DFT results

Measurements on ZnSe (F-43m) find a surface energy of 0.6 J/m² ((110) face, fracture energy, fracture experiments). When the (10-10) surface plane of wurtzite zinc(II) selenide in P63mc, hexagonal (slab thickness = 14.0 Å) is calculated with Stillinger-Weber (force field), the surface energy is 0.82 J/m2. We ran LAK on the (110) surface of GeSe2 in I-42d (15.0 Å film) (remark: doubtful: it includes the strain energy of another functional's geometry) and found that its surface energy is 0.51 J/m2. When Fe substituting for Zn (Fe(Zn)) (site 2 of 5) in MgCd2Zn5O8 in P3m1, trigonal (1/15 substitution) is calculated with GGA-PBEsol (remark: doubtful: the moment doesn't fit the electron count, so bands are partly filled on this k-mesh), the net spin magnetization integrated over the cell is 4.903 μB and the maximum local spin moment is 3.429 μB. When L10 TiGa in P4/mmm is calculated with GGA-PBEsol, the mean atomic volume is 15.2 Å³ per atom. When the (100) surface plane of TiNbGe2Si2 in C2, monoclinic (slab thickness = 6.5 Å) is calculated with GGA-PBE, the density of electronic states g(E) within roughly 0.2 eV on either side of the Fermi level is 0.568 states/eV per atom. We ran PBE+D3(BJ) on a neutral P antisite on the Ga site (P(Ga)) (site 2 of 5) in Ga5AlP6 in P3m1, trigonal (36-site supercell, all Δμ = 0 relative to the elemental phases) (remark: doubtful: it includes the strain energy of another functional's geometry) and found that its formation energy is 2.61 eV. In the lab, ScCd3 (P63/mmc) shows a = 6.33 Å (Ni3Sn type). We ran r2SCAN meta-GGA on ScCd3 in P63/mmc and found that its a is 6.344 Å and its lattice parameter c is 4.851 Å. When a neutral Si antisite on the Ni site (Si(Ni)) (site 2 of 4) in Pt3Ni5Si8 in Cm, monoclinic (32-site supercell, all Δμ = 0 relative to the elemental phases) is calculated with GGA-PBE, the formation energy is 2.47 eV. We ran GGA-PBE on the (11-20) surface plane of BaAu2 in P6/mmm, hexagonal (slab thickness = 12.0 Å) (remark: doubtful: it includes the strain energy of another functional's geometry) and found that its surface energy is 0.58 J/m2. When MnP-type nickel monosilicide in Pnma, orthorhombic is calculated with GGA-PBE, the density of electronic states g(E) within roughly 0.2 eV on either side of the Fermi level is 0.256 states/eV per atom. When a 2D form of MoW3Te8 is calculated with GGA-PBEsol, the ionization potential is 4.79 eV. When rubidium fluorosilicate in Fm-3m, cubic is calculated with r2SCAN meta-GGA, the calculated lowest direct bandgap is 8.321 eV.